{"formula": "Ti(CH₃)Cl₃* + SiCl₃* → Ti(CH₃)Cl₂* + SiCl₄* over Si-terminated C49 TiSi₂(021), with the axes ordered a < c < b", "xc": "harmonic transition-state theory on r²SCAN+rVV10//rev-vdW-DF2", "remark": "the same calculation in rev-vdW-DF2 missed its lab check on barriers; an adsorbed state has a lower form, perhaps behind a barrier; the path may rise further; only an estimate, as no saddle converged; further bonds break past the saddle", "base-10 logarithm of the per-site forward rate constant in s⁻¹ at 200 °C and unit coverages": 9.4, "base-10 logarithm of the per-site forward rate constant in s⁻¹ at 300 °C and unit coverages": 9.8, "base-10 logarithm of the per-site forward rate constant in s⁻¹ at 400 °C and unit coverages": 10.1}
{"formula": "second transition state in the aqueous oxidation of the Si-Si bond of Si(SiH3)3-SiH3 (a cluster model of silicon) by H2O2 with F⁻", "case": "3 further explicit waters, etchant at 1 mol/L, its parts already together, multistep oxidation; at this point: 2 Si-O bonds form, O-O breaks and H transfer", "xc": "ωB97M-V/SMD//B3LYP-D4", "Wiberg bond index (WBI) for the Si-Si bond to the departing group": 0.16, "intrinsic atomic orbital partial charge on the central silicon atom [e]": -0.45, "IAO partial charge of the leaving silicon atom [e]": 1.03, "Wiberg bond order of the Si–O bond being formed": 0.15}
{"formula": "chlorine-assisted abstraction CH₃OH* + Cl* → CH₃O* + HCl* on Mo(110) precovered with 8.9 Cl per nm²", "case": "1.12 nm² cell", "xc": "harmonic transition-state theory on rev-vdW-DF2", "remark": "this method missed its lab check on clean surfaces' barriers; the saddle has no imaginary mode on a rigid slab", "base-10 logarithm of the per-site forward rate constant in s⁻¹ at 200 °C and unit coverages": 3.2, "base-10 logarithm of the per-site forward rate constant in s⁻¹ at 300 °C and unit coverages": 4.3, "base-10 logarithm of the per-site forward rate constant in s⁻¹ at 400 °C and unit coverages": 5.0}
{"formula": "the gas-phase dissociation SeCl(NEt2)⁺ → SeCl + NEt2⁺ (rearranged)", "xc": "ωB97M-V//ωB97X-D3(BJ)", "remark": "not checked against measurements; the ion is at best metastable", "0 K dissociation energy [eV]": -0.59}
{"formula": "an α-In2Se3-type monolayer of AlInTe3 (Te-Al-Te-In-Te from the bottom)", "case": "the polar form is the one with its fourfold metal below, uniform polarization reversal at fixed lattice", "xc": "DFT-r2SCAN", "remark": "not checked against measurements", "polarisation switching barrier measured from the polar form [meV per 5-atom cell]": 166.33, "switching barrier, reversed → polar form [meV per 5-atom cell]": 91.72}
{"formula": "LaF₃ surface with (0001) orientation", "case": "reaction La(tfac)3* → La vacancy + La(tfac)3(g) (tfac = trifluoroacetylacetonate) at a top La atom (originally bonded to 9 F), 1.33 nm² cell", "xc": "r²SCAN+rVV10", "remark": "not checked against measurements; a state may be metastable", "energy cost of releasing the etch product from the surface into the gas phase [eV]": 5.16}
{"formula": "a-InGaO (In:Ga = 1:1)", "case": "O atom (bonded to 3 In and 1 Ga; 3.58 Å from the defect) at interstitial H (charge +1; as a hydroxyl; nearest metals Ga at 2.4 Å, Ga at 2.5 Å, Ga at 2.5 Å, Ga at 2.6 Å and In at 3.2 Å)", "xc": "HSE06 on r²SCAN geometries", "remark": "such values missed their lab check; a learned potential made the glass", "¹⁷O quadrupole coupling C_Q (eQV_zz/h) [MHz]": 4.52}
{"formula": "Al₂O₃ on InGaZnO₄ (both amorphous)", "case": "O atom (bonded to 1 N at 1.28 Å, 1 In at 2.24 Å and 1 Zn at 2.27 Å; bonded to the added N; 2.4 Å into the amorphous InGaZnO4 from the interface) at an O vacancy with added N (charge +5; 1.9 Å into the amorphous InGaZnO4 from the interface) in a stack", "xc": "DFT-HSE06", "remark": "one small model of the interface; includes a wider rearrangement of the stack; an unsure alignment; atoms move off their sites; the passivant doesn't stay bonded at the defect", "ground-state O partial charge from intrinsic atomic orbitals [e]": -0.43}
{"formula": "Ge diffusion along the Cu(111)/Ta-terminated WC-type TaN(0001) coincidence interface", "case": "matched at 4:3 surface cells, rotated by 30°, TaN strained by -0.6% and -0.6%", "xc": "DFT-PBEsol", "remark": "the same calculation in r2SCAN missed its lab check; an idealized interface", "energy change on segregation from the lowest-energy site in bulk Cu (negative if energetically favourable) [eV]": -0.38}
{"formula": "wurtzite AlN with Ca on 8.33% of the cation sites and Hf on 8.33% of the cation sites", "case": "(0001) film at 0% biaxial strain, one quasi-random Al40Ca4Hf4N48 cell, lowest unconstrained path found for polarization reversal in 48 formula units", "xc": "HSE06 on r²SCAN+rVV10 geometries", "calculated band gap (at the transition state) [eV]": 3.9}
{"formula": "monoclinic HfO₂", "case": "rhodium at an interstitial site (Rhᵢ), charge +2, spin 1/2, about Ci symmetry, nucleus: Hf with 7 O at 2.04 to 2.24 Å, 7.03 Å from the atom with the most spin, mean of 2 alike", "xc": "DFT-HSE06", "integrated spin magnetization in the atom's Voronoi volume [electrons]": 0.000}
{"formula": "zinc-blende InP", "case": "hydrogen–boron complex (Hᵢ–B_In), charge +1, C3v symmetry, local vibrational mode: the 6th highest of 10, mostly of atoms other than the defect's H and B, in a phonon gap", "xc": "DFT-r2SCAN", "mode KE fraction on one P at 1.97 Å from defect B (max. of 3 values)": 0.28, "squared amplitude of the normalized mass-weighted eigenvector on a P atom 1.97 Å from the defect B, 2nd largest of 3 such values": 0.28, "fraction of the mode's kinetic energy on a P atom 1.97 Å from the defect's B atom (3rd largest fraction among 3 such atoms)": 0.28}
{"formula": "thermal ALD of Cu on Cu(111) from Cu(hfac)2, then NH3, then H2", "case": "doses: 10 Pa for 2 s then 100 Pa for 10 s then 100 Pa for 10 s, with 5 s purges, hfac: hexafluoroacetylacetonate", "xc": "a mean-field microkinetic model on rev-vdW-DF2 (worse than guessing on published processes)", "remark": "this model missed its lab check; the precursor already loosens a ligand as it lands; the model has no sink for the precursor's carbon, so any that stays limits growth; no growth of Cu, with solid C favoured; that may be false, as this functional puts deposition too far uphill; a gap in growth may be false, as a full layer can jam in the model", "net growth per cycle of copper at a deposition temperature of 200 °C [atoms/nm²]": 0.017}
{"formula": "clean Al(111) surface", "case": "C atom (bonded to H, 2 C and Hf; one of 5 alike) of intact adsorbed HfCp(NMe2)3, coverage 0.91 per nm²", "xc": "r²SCAN+rVV10", "carbon–hydrogen bond length [Å]": 1.08, "carbon–carbon bond length [Å]": 1.42, "carbon–hafnium bond length [Å]": 2.50, "z − z(top heavy atom of the adsorbate-free surface) [Å]": 5.1}
{"formula": "amorphous In-Ga-Zn-O (In:Ga:Zn = 2:1:2)", "case": "O atom (neighbours Zn at 1.96 Å (which has 4 O), Ga at 2.04 Å (5 O), In at 2.11 Å (6 O), Zn at 2.24 Å (5 O); 3.94 Å from the defect) at an O vacancy holding two H (charge 0; as two H on metals; the missing O was bonded to 2 In and 1 Zn; nearest metals Zn at 2.0 Å, In at 2.1 Å, Zn at 2.9 Å, In at 3.1 Å and Zn at 3.4 Å)", "xc": "HSE06 on r²SCAN geometries", "remark": "such values missed their lab check; a learned potential made the glass; includes a lasting rearrangement of the glass", "¹⁷O quadrupole coupling C_Q (eQV_zz/h) [MHz]": 3.25, "electric field gradient asymmetry parameter": 0.67}
{"formula": "amorphous In-Ga-Zn-O (In:Ga:Zn = 5:1:6)", "case": "Zn atom (bonded to 5 O; to 4 O without the defect; 2.64 Å from the defect) at interstitial H (charge -1; as a hydroxyl; nearest metals Zn at 2.3 Å, Zn at 2.6 Å, In at 2.7 Å, In at 2.9 Å and In at 2.9 Å)", "xc": "DFT-r2SCAN", "remark": "such values missed their lab check; a learned potential made the glass; it may ionize in a larger cell; metals trap two of the electrons, and in HSE06 such forms are almost never as stable as charge +1; includes a lasting rearrangement of the glass", "⁶⁷Zn C_Q [MHz]": 10.6, "electric field gradient asymmetry parameter": 0.64}
{"formula": "aqueous [Sb(C2H4NO2)(OH)5]⁻", "case": "octahedral, singlet, ligand bound by 1 amine N; ligand, in any protonation state: glycinate", "xc": "B3LYP-D4/C-PCM with 12 explicit outer waters", "average Sb–N(amino) bond distance [Å]": 2.217, "mean antimony–oxygen distance for coordinated OH⁻ [Å]": 2.008, "H-bond count with outer waters (solute as donor)": 6, "hydrogen-bond number N_HB (donor: outer waters, acceptor: solute)": 8}
{"formula": "amorphous In-Ga-Zn oxide (In:Ga:Zn = 5:1:3)", "case": "Zn atom (neighbours O at 2.03, 2.06, 2.08 and 2.13 Å; H at 1.68 Å; nearest metal In at 2.88 Å; 1.68 Å from the defect) at interstitial H (charge -1; as H on metal; nearest metals Zn at 1.7 Å, In at 1.9 Å, In at 2.7 Å, In at 3.3 Å and Ga at 3.3 Å)", "xc": "DFT-r2SCAN", "remark": "such values missed their lab check; a learned potential made the glass; usually not the lowest form at this charge", "⁶⁷Zn C_Q [MHz]": 16.0, "electric field gradient asymmetry parameter": 0.55}
{"formula": "hydroxylated monoclinic ZrO₂(1̄11) slab carrying 2.3 terminal OH groups, 2.3 bridging OH groups and 2.3 H₂O molecules per square nanometer of surface", "case": "surface Zr atom (bonded to 6 O, and to N of the adsorbate; 1.9 Å below the adsorbate-free surface's top heavy atom) beside the adsorbed product of the step O-H* + Hf(NEtMe)4 → O-Hf(NEtMe)3* + HNEtMe, coverage 0.75 per nm²", "xc": "r²SCAN ΔSCF on r²SCAN+rVV10 geometries", "remark": "its lab check passed, but had no case like this; its calibration, in a metal, may not carry over; the product may have lower forms; less sure for a transition metal in a compound", "binding energy E_b of the zirconium 3d5/2 level with respect to the vacuum level of the surface without adsorbates (calibrated to one measured line) [eV]": 186.20}
{"formula": "bare TiN(100)", "case": "ordered monolayer of the thiol C12H23F3S (R-SH → RS* + ½ H2, R = 12,12,12-trifluorododecyl), 3.74 molecules per nm², 1 per cell", "xc": "rev-vdW-DF2", "count of tail torsion angles in the gauche state [per cell]": 0, "average number of bonds between adsorbate and surface, N_b [per molecule]": 2, "mean molecule–substrate sulfur–titanium bond distance [Å]": 2.64}
{"formula": "layered hexagonal ZnO with Y donors on 12.5% of the cation sublattice and compensating metal-site vacancies on 6.25% of it, flat layers imposed", "case": "stress-free, one quasi-random Zn39Y6O48 cell", "xc": "r²SCAN+rVV10", "ECN of Zn": 4.3, "mean bond length at Zn sites [Å]": 2.021, "ECN of Y": 4.9, "mean bond length at Y sites [Å]": 2.219, "ECN of O": 4.0, "mean bond length at O sites [Å]": 2.042}
{"formula": "Sb monomer at an A step (square microfacet) on Au(111)", "xc": "transition-state theory on r²SCAN+rVV10", "remark": "this method missed its lab check on barriers", "adatom jump rate per path on the terrace at 25 °C [s⁻¹]": 3.7e+09, "adatom jump rate per path on the terrace at 100 °C [s⁻¹]": 1.4e+10, "adatom jump rate per path on the terrace at 250 °C [s⁻¹]": 6.1e+10}
{"formula": "O diffusion along the (11-23)[1-100] symmetric tilt grain boundary in hcp Ru", "xc": "RPBE", "remark": "the same calculation in r2SCAN missed its lab check", "energy change on segregation from the lowest-energy site in bulk Ru (negative if energetically favourable) [eV]": -1.60}
{"formula": "w-AlN", "case": "carbon–boron complex (CN–BAl), charge +2, spin 1/2, about Cs symmetry, nucleus: N with 1 B at 1.51 Å and 3 Al at 1.92 to 2.00 Å, 2.57 Å from the atom with the most spin, mean of 2 alike", "xc": "DFT-HSE06", "isotropic ¹⁴N hfcc [MHz]": 5.57, "¹⁴N anisotropic hyperfine constant b (A∥ = a + 2b) [MHz]": 1.43, "integrated spin magnetization in the atom's Voronoi volume [electrons]": 0.025, "integrated s spin density inside the atomic PAW sphere [electrons]": 0.002, "PAW-sphere p spin population of the atom [electrons]": 0.017}